DFT results

r²SCAN gives Au on Al's site in Al8SbAs7 (F-43m) (an ordered alloy, on the 16e site with 3 As + 1 Sb neighbours at a mean 2.49 Å) a distance from the Au atom to its nearest neighbour, As (charge 0) of 2.49 Å, a displacement of the Au atom from the lattice site (charge 0) of 0.19 Å, a distance from the Au atom to its nearest neighbour, As (charge -1) of 2.52 Å, a displacement of the Au atom from the lattice site (charge -1) of 0.19 Å, a distance from the Au atom to its nearest neighbour, As (charge -2) of 2.50 Å and a displacement of the Au atom from the lattice site (charge -2) of 0.45 Å.